5-atom platinum cluster supported on monolayer PtSe2 in the 1T phase
functional: r2SCAN+rVV10
remark: this method missed its lab check; reactions weren't searched for, so a lower one may exist
relative energy of the surface-bond-cleaving geometry versus the lowest-lying intact geometry: -0.20 eV